| Compound | Space group | Theory | Remark | Alloy formation enthalpy from the P422 parent compounds TaVTe₈ and TaVSe₈ [meV per atom] |
|---|---|---|---|---|
| TaVTe5Se3 | P1 | GGA-PBEsol | doubtful: it includes the strain energy of another functional's geometry | -3.595 |
| VTaTe₄Se₄ | P2 | GGA-PBEsol | doubtful: it includes the strain energy of another functional's geometry | -6.870 |